| Formula | Symmetry | System | Method | Remark | Result |
|---|---|---|---|---|---|
| ruthenium (Ru) | Fm-3m, No. 225 | interstitial oxygen at an intrinsic stacking fault on the (111) plane | RPBE on rescaled r2SCAN geometries (VASP) | not checked against measurements | segregation energy at the lowest-energy site in the fault (negative = bound) 0.350 eV; E_seg at the most stable site near the fault, negative for binding 0.107 eV |
| IrAl | Pm-3m, No. 221 | Co substituting for Ir at the (110) antiphase boundary, R = 1/2[1-11], after in-plane sliding away from the ideal structure | RPBE on r2SCAN geometries | not checked against measurements; the reference site may not be converged; this method finds another magnetic state | segregation energy at the site closest to the fault plane (negative = bound) 0.205 eV; E_seg at the most stable site near the fault, negative for binding 0.190 eV |
| Br_Ti in C49-TiSi2(021) (Si termination, site depth 4.2 Å) | - | axes a < c < b, Br relaxes off the site | rev-vdW-DF2 | this method missed its lab check on pure metals; the real surface would probably be partly covered by its own adatoms; reference state: metastable, as a structure with a displaced host atom lies over 1 eV lower | segregation energy relative to the equivalent site 4.5 Å below the surface (negative if this site is favored) 0.14 eV |
| carbon (C) | Fd-3m, No. 227 | tellurium on a carbon site at a coherent twin boundary (CTB) on (111), net charge 0 e | r2SCAN | not checked against measurements; a lower structure may be missing | segregation energy at the site closest to the fault plane (negative = bound) -0.476 eV; E_seg at the most stable site near the fault, negative for binding -0.644 eV; change in fault energy per 1% of sites, estimated for a dilute random solid solution -7.6 mJ/m² |
| Si-terminated IrSi(011) with one Si atom in the surface plane replaced by Br | - | bromine atom shifts off its nominal site on relaxing, crystal axes b < a < c | r2SCAN+rVV10 on rescaled rev-vdW-DF2 geometries | the same calculation in rev-vdW-DF2 missed its lab check on pure metals; reference state: a whole plane shifted sideways, so it may depend on the slab's size | segregation energy relative to the equivalent site 4.5 Å below the surface (negative if this site is favored) -3.23 eV |
| gallium phosphide (GaP) | F-43m, No. 216 | substitutional Mg on the Ga site at the (111) intrinsic stacking fault, net charge -1 e | HSE06 on r2SCAN geometries (VASP) | not checked against measurements; uncertain by about 0.005 eV from the potential step across the fault | dopant segregation energy at the site closest to the fault plane, taken from the side of the polar fault with the lower dopant energy, negative values meaning segregation is favored -0.048 eV |
| As substituting for one Nb atom at a depth of 1.2 Å in Si-terminated NbSi2(10-12) | - | off-site relaxation of As | rev-vdW-DF2 | this method missed its lab check on pure metals; metastable, as a structure with a displaced host atom lies lower; reference state: metastable, as a structure with a displaced host atom lies lower | segregation energy relative to the equivalent site 4.1 Å below the surface (negative if this site is favored) -1.90 eV |
| indium arsenide (InAs) | F-43m, No. 216 | silicon on an arsenic site at a coherent twin boundary (CTB) on (111), rotation-type twin, total supercell charge -1 | HSE06 on r2SCAN geometries | not checked against measurements | dopant segregation energy at the site closest to the fault plane, taken from the side of the polar fault with the lower dopant energy, negative values meaning segregation is favored 0.023 eV; minimum segregation energy over sites near the planar fault, for the side of the polar fault on which the defect has the lower energy, negative if bound to the fault 0.006 eV |
| titanium (Ti) | P63/mmc, No. 194 | B interstitial at the (0001) I2 stacking fault | RPBE on r2SCAN geometries | not checked against measurements; the reference site may not be converged | segregation energy at the lowest-energy site in the fault (negative = bound) -0.427 eV |
| nickel monoaluminide (NiAl) | Pm-3m, No. 221 | Ti substituting for Ni at the (112) antiphase boundary, fault vector 1/2[11-1] | RPBE on r2SCAN geometries | not checked against measurements; may be too low, as whole planes slid | segregation energy at the site closest to the fault plane (negative = bound) -1.069 eV |
| GaSb | F-43m | B on Ga's site at the antiphase boundary on (110), charge 0 | HSE06 on r2SCAN geometries (VASP) | not checked against measurements | segregation energy at the site closest to the fault plane (negative = bound) -0.225 eV |
| gold (Au) | Fm-3m, No. 225 | substitutional Sn on the Au site at the (111) intrinsic stacking fault | PBEsol on rescaled r2SCAN geometries (VASP) | not checked against measurements | segregation energy at the site closest to the fault plane (negative = bound) -0.121 eV |
| gallium arsenide (GaAs) | F-43m, No. 216 | interstitial lithium at an intrinsic stacking fault on the (111) plane, net charge +1 e | r2SCAN (VASP) | not checked against measurements; a relaxation didn't converge; uncertain by about 0.005 eV from the potential step across the fault | minimum segregation energy over sites in the planar fault, for the side of the polar fault on which the defect has the lower energy, negative if bound to the fault -0.026 eV |
| boron phosphide (BP) | F-43m, No. 216 | cadmium on a boron site at a coherent twin boundary (CTB) on (111), rotation-type twin, total supercell charge -1 | HSE06 on r2SCAN geometries (VASP) | not checked against measurements; uncertain by about 0.005 eV from the potential step across the fault | dopant segregation energy at the site closest to the fault plane, taken from the side of the polar fault with the lower dopant energy, negative values meaning segregation is favored -0.186 eV |
| aluminum arsenide (AlAs) | F-43m, No. 216 | Sn substituting for As at the (110) antiphase boundary, translated along the interface relative to the ideal geometry, total charge -1 | PBEsol on r2SCAN geometries | not checked against measurements; the reference site may not be converged | segregation energy at the site closest to the fault plane (negative = bound) -0.729 eV |
| GaN | F-43m | P on N's site at the intrinsic stacking fault on (111), charge 0 | HSE06 on r2SCAN geometries | not checked against measurements | segregation energy at the site closest to the fault plane (negative = bound) 0.103 eV; E_seg at the most stable site near the fault, negative for binding -0.008 eV |
| zinc telluride (ZnTe) | F-43m, No. 216 | silver on a zinc site at a coherent twin boundary (CTB) on (111), rotation-type twin, total supercell charge -1 | PBEsol on r2SCAN geometries | not checked against measurements | dopant segregation energy at the site closest to the fault plane, taken from the side of the polar fault with the lower dopant energy, negative values meaning segregation is favored 0.001 eV |
| Ir | Fm-3m | Mg on Ir's site at the intrinsic stacking fault on (111) | PBEsol on r2SCAN geometries | not checked against measurements | segregation energy at the site closest to the fault plane (negative = bound) -0.354 eV |
| tantalum (Ta) | Im-3m, No. 229 | molybdenum on a tantalum site at a coherent twin boundary (CTB) on (112), translated along the interface relative to the ideal geometry | PBEsol on r2SCAN geometries | not checked against measurements | segregation energy at the site closest to the fault plane (negative = bound) 0.216 eV; E_seg at the most stable site near the fault, negative for binding 0.000 eV |
| C in place of one N atom 2.4 Å below the N-terminated ε-TaN(10-11) surface | - | - | r2SCAN+rVV10 on rescaled rev-vdW-DF2 geometries | the same calculation in rev-vdW-DF2 missed its lab check on pure metals; reference state: run without spin, though it may be magnetic | segregation energy relative to the equivalent site 4.8 Å below the surface (negative if this site is favored) -0.10 eV |
| aluminum (Al) | Fm-3m, No. 225 | V replacing Al at the coherent twin interface with (111) twin plane | PBEsol on r2SCAN geometries | not checked against measurements; the reference site may not be converged; this method finds another magnetic state | segregation energy at the site closest to the fault plane (negative = bound) -0.008 eV |
| scandium trialuminide (Al3Sc) | Pm-3m, No. 221 | Pd replacing Sc at an intrinsic superlattice stacking fault with (111) fault plane, fault vector 1/3[-1-12] | RPBE on r2SCAN geometries | not checked against measurements; the reference site may not be converged; a lower structure may be missing | segregation energy at the site closest to the fault plane (negative = bound) -0.327 eV |
| S occupying a single Si vacancy 1.4 Å below the MnP-type RhSi(011) surface with Si termination | - | sulfur atom shifts off its nominal site on relaxing, crystal axes b < a < c | rev-vdW-DF2 | this method missed its lab check on pure metals; reference state: run without spin, though it may be magnetic | segregation energy relative to the equivalent site 4.2 Å below the surface (negative if this site is favored) -0.30 eV |
| cadmium telluride (CdTe) | F-43m, No. 216 | substitutional Br on the Te site at the (111) intrinsic stacking fault, net charge +1 e | r2SCAN | not checked against measurements | dopant segregation energy at the site closest to the fault plane, taken from the side of the polar fault with the lower dopant energy, negative values meaning segregation is favored -0.006 eV; minimum segregation energy over sites near the planar fault, for the side of the polar fault on which the defect has the lower energy, negative if bound to the fault -0.009 eV |
| Ru in place of one Si atom 0.6 Å below the Co/Si-terminated CoSi(100) surface | - | - | rev-vdW-DF2 | this method missed its lab check on pure metals | segregation energy relative to the equivalent site 4.4 Å below the surface (negative if this site is favored) -0.65 eV |
| SiC | F-43m | In on Si's site at the coherent twin boundary on (111), a rotation twin, charge -1 | PBEsol on r2SCAN geometries | not checked against measurements | dopant segregation energy at the site closest to the fault plane, taken from the side of the polar fault with the lower dopant energy, negative values meaning segregation is favored -0.024 eV |
| aluminum nitride (AlN) | P63mc, No. 186 | carbon on an aluminum site at an I1-type (0001) stacking fault, net charge +1 e | r2SCAN | not checked against measurements | dopant segregation energy at the site closest to the fault plane, taken from the side of the polar fault with the lower dopant energy, negative values meaning segregation is favored 0.135 eV; minimum segregation energy over sites near the planar fault, for the side of the polar fault on which the defect has the lower energy, negative if bound to the fault 0.010 eV |
| indium nitride (InN) | P63mc, No. 186 | boron on an indium site at an I1-type (0001) stacking fault, net charge 0 e | HSE06 on r2SCAN geometries | not checked against measurements; a lower structure may be missing | segregation energy at the site closest to the fault plane (negative = bound) 0.109 eV; E_seg at the most stable site near the fault, negative for binding -0.004 eV |
| titanium nitride (TiN) | Fm-3m, No. 225 | Zr substituting for Ti at the cation-centred (111) coherent twin boundary | r2SCAN | not checked against measurements | segregation energy at the site closest to the fault plane (negative = bound) -0.380 eV; change in fault energy per 1% of sites, estimated for a dilute random solid solution -4.4 mJ/m² |
| Re | P63/mmc | Zr on Re's site at the I2 stacking fault on (0001) | PBEsol on r2SCAN geometries | not checked against measurements | segregation energy at the site closest to the fault plane (negative = bound) -0.655 eV |
| niobium (Nb) | Im-3m, No. 229 | Ti substituting for Nb at the unstable stacking fault for 1/2[1-11] slip on (110) | r2SCAN | not checked against measurements | segregation energy at the site closest to the fault plane (negative = bound) -0.103 eV; change in fault energy per 1% of sites, estimated for a dilute random solid solution -5.6 mJ/m² |
| rhodium (Rh) | Fm-3m, No. 225 | substitutional Mn on the Rh site at the (111) intrinsic stacking fault | RPBE on r2SCAN geometries | not checked against measurements | segregation energy at the site closest to the fault plane (negative = bound) -0.091 eV |